formula  system  method  remark  result
amorphous Al2O3 with 7.2 OH per nm²  reaction O-H* + WCl5 → O-WCl4* + HCl at a full inhibitor layer of aniline (bound by aniline + OH* → C6H6N* + H2O; 4.5 per nm²), less one molecule per cell,, 1.11 nm² cell  r2SCAN+rVV10  not checked against measurements; a surface atom is drawn up, over an unknown barrier; an unconfirmed saddle; one patch of a glass that a learned potential made; the slab has a lower form  TS energy relative to separated reactants 1.20 eV; activation energy from the adsorbed state 1.88 eV; change in transition-state energy due to the inhibitor (inhibited − uninhibited, most favorable site on each) 2.60 eV
amorphous SiO2 with 4.1 OH per nm²  reaction [C4H7O2]* + Ru(tmm)(CO)3 → [C4H7O2]Ru(tmm)(CO)2* + CO (Ru(tmm)(CO)3 = tricarbonyl(trimethylenemethane)ruthenium) at a full inhibitor layer of butanoic acid (bound by nPrCOOH + OH* → C4H7O2* + H2O; 3.4 per nm²), less one molecule per cell,, 1.45 nm² cell  optB88-vdW//r2SCAN+rVV10  not checked against measurements; an unconfirmed saddle; one patch of a glass that a learned potential made; the slab has a lower form  TS energy relative to separated reactants 0.85 eV; activation energy from the adsorbed state 1.65 eV